With r2SCAN+rVV10, we obtain for a surface Si atom (bonded to 2 Si, and to O of the adsorbate; 0.5 Å below the adsorbate-free surface's top heavy atom) beside reacted N2O (split into N2 (with no bond to the surface) and O (on Si)) on bare Si(100), with buckled dimers (p(2×2)) (coverage 0.85 per nm²) (remark: other products may be lower) a bond length d(Si-Si) of 2.31 Å and a Si–O bond length to the adsorbate of 1.62 Å.